First-principles data

Formula; Case; Method; Remark; Result
the reaction AlHCl2* → AlCl2* + H* on Al/Co-terminated CoAl(110); -; harmonic transition-state theory on RPBE//rev-vdW-DF2; -; "log₁₀(k_−1/s⁻¹), reverse step, per site with θ = 1 for each reacting adsorbate, T = 300 °C 12.1; log10 of the reactive uptake coefficient per gas-surface collision at T = 300 °C 0.0"
reaction Nb(cyclo[CCHCHCHCH])(Cp)* → Nb(Cp)* + cyclo[CCHCHCHCH]* on Si-terminated NbSi2(10-12); -; harmonic transition-state theory on rev-vdW-DF2; "this method missed its lab check on barriers; the surface itself rearranges; the barrier may be far too high, as the path may not begin at the reactant's lowest pose"; log₁₀(k_−1/s⁻¹), reverse step, per site with θ = 1 for each reacting adsorbate, T = 300 °C 0.6
reaction cyclo[CH2CH2CH2CH2CH2CH2]* → cyclo[CH2CH2CH2CH2CH2CH]* + H* on Al-terminated γ-TiAl(110); -; harmonic transition-state theory on r2SCAN+rVV10//rev-vdW-DF2; "the same calculation in rev-vdW-DF2 missed its lab check on barriers; a lower minimum than the products' lies just after the saddle; the slab's lower magnetic state isn't used"; log₁₀(k_−1/s⁻¹), reverse step, per site with θ = 1 for each reacting adsorbate, T = 300 °C 2.2
splitting of adsorbed O2 into 2 adsorbed oxygen atoms on the ruthenium (0001) surface carrying 5.9 C2H5 species per square nanometer; slab cell with a surface area of 1.02 nm²; harmonic transition-state theory on optB88-vdW//rev-vdW-DF2; "the same calculation in rev-vdW-DF2 missed its lab check on clean surfaces' barriers; no saddle was found on the path"; log₁₀(k_−1/s⁻¹), reverse step, per site with θ = 1 for each reacting adsorbate, T = 300 °C -19.7